Simulation summary

* zinc blende manganese telluride, (111) biaxial strain, ε∥ = +1.5%, ε⊥ = 0: PBEsol+SOC net magnetization 2.45 μB/atom
* rhombohedral vanadium diselenide in R3m, pressurized to 0.5 GPa: LDA net magnetization 0.23 μB/atom
* CuCo7 in P-6m2: HSE06 (remark: doubtful: the cell isn't fully relaxed) net magnetization 1.80 μB/atom
* orthorhombic GaAlNi3V in Pmm2, cell parameters taken from TaNi3AlGa: PBEsol net magnetization 0.22 μB/atom